[ωB97M-V/SMD//B3LYP-D4] second transition state in the aqueous cleavage of the Si-N bond of Si(NH2)2F-NHSiH3 (a cluster model of silicon nitride) by water (helped by ethylenediamine), 3 further explicit waters, etchant at 1 mol/L, associative path; at this point: H transfer: Wiberg bond index (WBI) for the Si-N bond to the departing group = 0.73, charge of the central Si in Knizia's intrinsic atomic orbital scheme = 1.79 e, partial charge on the leaving nitrogen from intrinsic atomic orbital analysis = -1.19 e